{"compound": "MnI2 (manganese(II) iodide)", "space_group": "P-3m1", "method": "r2SCAN+U+rVV10 shifted to the HSE06 gap", "photon energy at which the direct absorption coefficient reaches 1 μm⁻¹ [eV]": 4.00, "calculated absorption onset relative to the band gap [eV]": 0.74, "photon energy at which the direct absorption coefficient reaches 10 μm⁻¹ [eV]": 4.30, "coefficient of direct absorption for 589 nm light [per μm]": 0.00, "photovoltaic efficiency limit of a 0.5 μm film from direct optical transitions [%]": 0.2}
{"compound": "V2NiPd3 intermetallic", "space_group": "Pmm2", "method": "DFT-r2SCAN", "enthalpy of formation [eV per atom]": -0.26}
{"compound": "TlHgSbS3", "space_group": "P2_1/m", "method": "r2SCAN+rVV10", "density of states effective mass for electrons [m_0]": 0.80, "conduction band effective density of states Nc at 300 K [cm^-3]": 1.8e+19, "energy separation to the next conduction band [eV]": 0.41, "effective mass of holes [m_0]": 0.68, "density-of-states mass md* for holes [m_0]": 0.71, "effective DOS Nv (T = 300 K) [cm^-3]": 1.5e+19}
{"compound": "PdGa5", "space_group": "I4/mcm", "method": "DFT-r2SCAN", "unscreened intraband plasma energy [eV]": 5.16, "smallest eigenvalue of the unscreened plasma frequency tensor [eV]": 3.86, "energy of the lowest-lying plasmon [eV]": 14.91, "plasmonic FOM (−Re ε/Im ε) at 633 nm": 0.28, "solar absorptivity of the opaque material [%]": 29, "daylight transmittance of a 10 nm film [%]": 9}